Computed values

SevenNet-0 (machine-learned potential) predicts that a neutral vacancy on the Tl sublattice (V_{Tl}) (site 2 of 3) in trigonal Pd13Tl9 (space group P-3m1, no. 164) (44-atom cell, Tl-rich growth conditions) has an E_form of 1.1 eV.

HSE06 gives the (110) surface of TaIrSi (space group Pnma) (9.7 Å film) a calculated bandgap energy of 0.0 eV.

HSE06 predicts that MgSnF6 (space group R-3) has a calculated largest gap near EF of 7.697 eV and a calculated energy gap between occupied and unoccupied states of 7.697 eV.

r2SCAN gives a neutral Sr interstitial in Sr4N2BrI (space group R-3m) (32-atom cell, from the pure elements) an E_form of 5.1 eV.